Compound, System, Theory, Remark, Result
Ta substituting for Ir at the Σ5 (310)[001] symmetric tilt grain boundary in CsCl-type IrAl, "substituting on the most open Ir site, one solute atom per 0.85 nm²", DFT-r2SCAN, not checked against measurements, "solute segregation energy, referenced to a substitutional site in bulk IrAl (negative values favour segregation) -2.05 eV"
Cl on the Ir site at the coincidence interface between IrAl(110) and Ta-terminated TaN(0001) in the WC structure, "area per solute 1.14 nm², supercell with 9:16 surface cells, rotation angle 5.9°, in-plane strains in TaN of -0.4% and -4.2%", DFT-PBEsol, "not checked against measurements; an idealized interface, with no sites tried inside the TaN", "lowest segregation energy, referenced to a substitutional site in bulk IrAl (negative values favour segregation) -1.60 eV"